Simulation summary

According to r2SCAN with half a core hole, an O atom (neighbours In at 2.09 Å (which has 5 O), In at 2.13 Å (4 O), In at 2.29 Å (6 O), In at 2.30 Å (6 O); 2.55 Å from the defect) at an O vacancy (charge +2; the missing O was bonded to 3 In; nearest metals In at 2.2 Å, In at 2.5 Å, Ga at 2.7 Å, Zn at 2.7 Å and Zn at 2.8 Å) in amorphous In-Ga-Zn oxide (In:Ga:Zn = 2:1:1) (1 eV broadening, energy scale calibrated to ZnO's measured peak) (remark: such values missed their lab check; a learned potential made the glass; includes a lasting rearrangement of the glass) has a X-ray absorption onset E_onset at the O K edge (0.25 Mb criterion) of 531.09 eV, an E_centroid (O K-edge XAS, 528–548 eV) of 538.33 eV, a location of the 1st of 2 maxima in the O K-edge absorption cross-section of 532.5 eV and an O K-edge XAS peak position (peak 2 of 2) of 538.4 eV.

At the r2SCAN with half a core hole level, an O atom (of a hydroxyl; neighbours Zn at 2.01 Å (which has 4 O), Zn at 2.03 Å (4 O), Zn at 2.07 Å (4 O); H at 0.968 Å; 0.97 Å from the defect) at interstitial H (charge +1; as a hydroxyl; nearest metals Zn at 2.3 Å, Zn at 2.5 Å, Zn at 2.5 Å, Zn at 2.6 Å and Zn at 2.7 Å) in amorphous Ga-Zn-O with Ga:Zn = 1:5 (1 eV line broadening, absolute energy scale set by the measured peak of ZnO) (remark: such values missed their lab check; a learned potential made the glass) shows a X-ray absorption onset E_onset at the O K edge (0.25 Mb criterion) of 534.23 eV, an E_centroid (O K-edge XAS, 528–548 eV) of 540.17 eV and an energy of the absorption maximum in the single-peaked O K-edge spectrum of 538.0 eV.